Computed values

When a neutral H interstitial in Ca3Sb2S4Te2 (C2/m) (33-atom cell, from the pure elements) is calculated with HSE06+D3(BJ) (remark: doubtful: it includes the strain energy of another functional's geometry), the formation enthalpy is 1.68 eV. When Sn2TeSe (P4/mmm) is calculated with HISS, the calculated E_gap is 0.00 eV.